r2SCAN gives ordered NaMgAs$_{0.5}$Sb$_{0.5}$ (space group P4mm) a hole effective mass (harmonic mean over directions) of 0.465 m_0.

HSE06 predicts that KLi$_2$As (space group R-3m) (at the lattice parameters of KLi$_2$P) has a calculated direct gap E$_g$,dir of 1.034 eV.

DD-PBE0 predicts that AgAlSe$_2$O$_8$ (space group C2/m) has a calculated energy band gap of 5.34 eV.

r²SCAN-L gives Y$_2$AgSn (space group Fm-3m) a density of states N(E) averaged over approximately E$_F$ ± 0.2 eV of 0.939 states/eV per atom and an average v$_F$ of 2.425 10⁵ m/s.